First-principles data

r2SCAN gives BaPa<sub>2</sub>VN<sub>5</sub> [No. 71] a shear modulus of elasticity of 100 GPa and an elastic modulus of 255 GPa.

r2SCAN predicts that Lu<sub>2</sub>MgS<sub>4</sub> [No. 227] has a shear modulus of elasticity of 29 GPa and an elastic modulus of 76 GPa.

r2SCAN predicts that B2 OsAl has a shear modulus of elasticity of 133 GPa and an elastic modulus of 340 GPa.

r2SCAN predicts that EuMn<sub>2</sub>Ge<sub>2</sub> [No. 139] has a shear modulus of elasticity of 50.9 GPa and an elastic modulus of 122 GPa.

r2SCAN gives SrMoO<sub>4</sub> [No. 23] a shear modulus of elasticity of 28.6 GPa and an elastic modulus of 75.1 GPa. As measured, SrMoO4 (I41/a) has a shear modulus of 36.37 GPa (298 K, Hill average from single-crystal elastic constants, ultrasonic pulse) and a Young's modulus of 87 GPa.

r2SCAN predicts that Nb2CrB6 [P6/mmm] (no spin) has a shear modulus of elasticity of 196 GPa and an elastic modulus of 483 GPa.

r2SCAN gives Lu7Pd2Te2 [Imm2] a shear modulus of elasticity of 34 GPa and an elastic modulus of 87 GPa.

PBE gives LiH [R3m] a shear modulus of elasticity of 17.1 GPa and an elastic modulus of 42 GPa. In the lab, LiH (Fm-3m) shows a shear modulus of 35.9 GPa (polycrystal, 298 K, 6Li isotope, ultrasound) and a Young's modulus of 77.6 GPa (polycrystal, 298 K, 7Li isotope, ultrasound).

r2SCAN predicts that GdCu<sub>3</sub>Al<sub>2</sub> [No. 65] has a shear modulus of elasticity of 66 GPa and an elastic modulus of 165 GPa.

r2SCAN predicts that Ca<sub>2</sub>MgPd<sub>2</sub> [No. 71] has a shear modulus of elasticity of 26 GPa and an elastic modulus of 68 GPa.

r2SCAN gives RbLaTiO<sub>4</sub> [No. 129] a shear modulus of elasticity of 43 GPa and an elastic modulus of 112 GPa.

r2SCAN predicts that IrSbS [P21/c] (no spin) has a shear modulus of elasticity of 88.1 GPa and an elastic modulus of 220 GPa.

r2SCAN gives LiYb<sub>2</sub>In<sub>3</sub> [No. 156] a shear modulus of elasticity of 24 GPa and an elastic modulus of 60 GPa.

r2SCAN gives MgRuIrSb [P4/nmm] a shear modulus of elasticity of 65 GPa and an elastic modulus of 175 GPa.

PBE gives LaAu<sub>2</sub>Ga [No. 63] a shear modulus of elasticity of 21.5 GPa and an elastic modulus of 60 GPa.

PBE gives LiB<sub>6</sub> [No. 65] a shear modulus of elasticity of 156 GPa and an elastic modulus of 364 GPa.

r2SCAN gives gamma-TiFeH<sub>2</sub> [No. 65] (spin-unpolarized) a shear modulus of elasticity of 79 GPa and an elastic modulus of 211 GPa.

r2SCAN+rVV10 gives KCdAs [No. 129] a shear modulus of elasticity of 18 GPa and an elastic modulus of 46 GPa.

r2SCAN gives LaMg<sub>2</sub>Ni<sub>9</sub> [No. 166] a shear modulus of elasticity of 65 GPa and an elastic modulus of 168 GPa.

r2SCAN+rVV10 gives AgInSe<sub>2</sub> [No. 166] a shear modulus of elasticity of 21 GPa and an elastic modulus of 57 GPa.

r2SCAN+rVV10 gives BaV<sub>3</sub>S<sub>6</sub>I<sub>2</sub> [No. 150] a shear modulus of elasticity of 11 GPa and an elastic modulus of 29 GPa.

PBE predicts that TbRuGe [No. 62] has a shear modulus of elasticity of 46.7 GPa and an elastic modulus of 124 GPa.

r2SCAN+rVV10 gives beta-KTe [P63/mmc] a shear modulus of elasticity of 7 GPa and an elastic modulus of 19 GPa.

PBE predicts that Mo<sub>3</sub>O<sub>5</sub>F [No. 31] has a shear modulus of elasticity of 115 GPa and an elastic modulus of 295 GPa.